| compound | symmetry | case | method | result |
|---|---|---|---|---|
| CuMg₂Pd₃(10-10) | P-3m1 | outermost layer a half-occupied layer of PdCu, subsurface MgPd | DFT-r2SCAN | Δz of surface Pd (positive away from the slab center) -0.24 Å; Δz of surface Cu (positive away from the slab center) -0.16 Å |
| U2Co2Al | P4/mbm | (110) surface, ending in half a plane of U2Co2 over Co | DFT-r2SCAN | work function φ 3.58 eV |
| LiMg2RuH7 | P63/mmc | (10-10) surface, ending in Mg2H3 over 4 H | DFT-r2SCAN | Δz of surface Mg (positive away from the slab center) -0.29 Å |
| AsBePSi | Cc | Al-for-Be substitution, under the most favorable growth conditions for the defect | r2SCAN with HSE06 band edges | formation energy E_f of the defect with charge +1 for a Fermi level at the top of the valence band -0.40 eV; formation energy E_f of the defect with charge 0 for a Fermi level at the top of the valence band 1.27 eV |